According to HSE12s, PbPtN (No. 131) has a calculated VBM–CBM gap of 0.00 eV.

According to B3LYP, SrGe2I6 (C2/m) (+1% biaxial strain in the (001) plane) has a calculated VBM–CBM gap of 3.35 eV.